Calculated properties

an unsupported ultrathin film of rutile-phase TiO2 (P42/mnm) consisting of 4 cation planes parallel to (110) (2 added O per 38 Å² on each face, bound as peroxide, 2×1 supercell) was studied in r2SCAN+rVV10 (remark: not checked against measurements), where its surface stress along the cell's 5.90 Å edge (positive if tensile) equals -0.68 N/m, its surface stress perpendicular to the cell's 5.90 Å edge (positive if tensile) equals -0.04 N/m and its magnitude of the shear surface stress along the cell's 5.90 Å edge equals 1.04 N/m.